First-principles data

Q: What does rigid-ion Morse (force field) give for O₈Zn₆Zr in Fm-3m, cubic?
A: The arithmetic mean of the Voigt and Reuss shear moduli is 75.09 GPa, the VRH-averaged elastic modulus E is 190.8 GPa, the C11 is 205.2 GPa, the C12 is 105.3 GPa, the C44 is 98.74 GPa and the Poisson's ratio (Voigt–Reuss–Hill average) is 0.271.

Task: estimate the r2SCAN+rVV10 result for Co₂HfIn in Fm-3m, cubic.
Answer: atomic volume 15 Å³ per atom